First-principles data

We ran rev-vdW-DF2 on the surface reaction CH$_3$C(C)NH$_2$_ads → CH$_2$C(C)NH$_2$_ads + H_ads on single-crystal Co(0001) (remark: not checked against measurements) and found that its reaction energy (each species adsorbed separately) is 0.09 eV.
When an O atom (bonded to 1 In, 1 Ga and 1 Zn; 2.38 Å from the defect) at an O vacancy holding one H (charge +1; as H on metal; the missing O was bonded to 3 In and 1 Ga; nearest metals Ga at 1.9 Å, In at 2.3 Å, In at 2.4 Å, In at 2.5 Å and In at 3.0 Å) in low-density non-crystalline InGaZnO$_4$ (mass density 5.53 g/cm³) is calculated with HSE06 on r²SCAN geometries (remark: such values missed their lab check; a learned potential made the glass), the quadrupole coupling C_Q of ¹⁷O is 4.74 MHz.
We ran r²SCAN+rVV10 on an N atom (bonded to 2 C and Zr, and to Rh of the surface; one of 3 alike) of intact adsorbed Zr(NMe2)4 on bare Rh(111) (coverage 1.01 per nm²) and found that its bond length N-C is 1.46 Å, its bond length N-Zr is 2.16 Å, its bond length N-Rh (to the surface) is 2.16 Å and its height above the adsorbate-free surface's top heavy atom is 2.3 Å.
We ran HSE06-D3(BJ) on r²SCAN+rVV10 geometries on one Ar atom on free-standing monolayer h-BN with a six-atom hole (one ring) whose 6 rim atoms each carry one H (remark: r2SCAN+rVV10 missed its lab check on the few such cases measured) and found that its adsorption energy (in its physisorption well, negative if bound) is -0.092 eV.
When the removal of one surface atom as TiBr4(g) on initially bare anatase TiO2(101), after adsorbing 7.8 HBr per nm² (1.16 nm² cell) is calculated with RPBE//r²SCAN+rVV10 (remark: not checked against measurements; a rebuilt layer, which a real surface needn't reach; an upper bound), the removal energy (at the easiest site found, with any ligands taken from the surface) is 0.39 eV.
We ran RPBE on r²SCAN geometries on one impact of a neutral 50 eV Ar atom on bare (-111)-oriented monoclinic HfO$_2$ surface (incident along the normal, on a line that passes 0.80 Å from O 1.2 Å below the top and 1.59 Å from Hf 1.2 Å below the top, slab at 0 K) (remark: not checked against measurements; one trajectory, not a mean) and found that its lasting energy change (of the relaxed slab holding the Ar and whatever left it, at rest, over the untouched slab and the free projectile) is 6.31 eV.
When solid Co(tmeda)(hfac)2 (molecular crystal, space group P21/c, 4 formula units per primitive cell) is calculated with PBE0-D4//rev-vdW-DF2 (remark: the same calculation in rev-vdW-DF2 missed its lab check on differences between like compounds), the static sublimation energy (no vibrations) is 104.4 kJ/mol, the sublimation enthalpy at 298 K (estimated as the static energy minus 2RT) is 99.4 kJ/mol and the D4 dispersion part of the static sublimation energy is 114.9 kJ/mol.
When Ge on Si's site next to interstitial Co in diamond cubic Si in Fd-3m (charge +1, spin 1, about C2v symmetry, nucleus: Si with 3 Si at 2.35 to 2.39 Å, 1 Ge at 2.43 Å and 1 Co at 2.44 Å, 2.44 Å from the atom with the most spin, mean of 2 alike) is calculated with PBEsol on HSE06 geometries, the net spin on the atom (in its Voronoi cell) is 0.050 electrons.